Calculated properties

Formula, Method, Remark, Activation energy from the adsorbed reactant [eV]
decomposition of CH₃CCHC* to CH₂CCHC* and H* on the Sc/Si-terminated (010) surface of ScSi indexed with c < a < b, rev-vdW-DF2, this method missed its lab check, 1.16